Crystal	Space group	Theory	5d orbital population per Nd atom (occupied states)	Occupied Nd 5d band centre relative to E_F [eV]	6s orbital population per Tl atom (occupied states)	Occupied Tl 6s band centre relative to E_F [eV]	6p orbital population per Tl atom (occupied states)	Occupied Tl 6p band centre relative to E_F [eV]
Tl3Nd	Pm-3m	r²SCAN	2.3	-1.97	1.4	-6.22	1.7	-2.57